First-principles data

Zn2HfO4 (space group Fd-3m)
functional: vdW-DF3-opt2
remark: doubtful
directionally averaged hole effective mass (harmonic mean): 1.681 mₑ

YTiIr2 (space group P4/mmm)
functional: PBEsol+DMFT
largest local d moment surviving at long times in the paramagnet: 0.152 μB
largest unscreened (instantaneous) d-shell local moment: 1.534 μB
m*/m_band: 1.058

AgScSe2 (space group R-3m)
functional: HSE06 hybrid DFT
calculated direct gap Eg,dir: 2.222 eV

Cu2CdSiSe2Te2 (space group Fmm2)
functional: HSE06 hybrid DFT
calculated direct gap Eg,dir: 1.161 eV

NbTiGeSi3 (space group C2)
functional: DFT (PBEsol)
bulk resistivity at room temperature: 12.3 μΩ-cm

TaNb2C2 (space group Immm)
functional: HSE06 hybrid DFT
formation energy per atom: -0.72 eV atom⁻¹

CdIn2S4 (space group I-42m), sheared by +3% between the [001] and [100] axes
functional: PBE0+SOC
calculated direct gap Eg,dir: 2.986 eV
measured: unstrained CdIn2S4 (phase not stated): smallest direct gap = 2.65 eV (77 K, photovoltaic effect)

MgZn2S3 (space group Pmn21)
functional: r2SCAN meta-GGA
lowest optical phonon frequency at Γ (imaginary shown as negative): 57.24 cm^-1
average lattice thermal conductivity at room temperature: 14.89 W/m·K
direction-averaged lattice contribution to the thermal conductivity at room temperature with every element isotopically pure: 15.51 W/m·K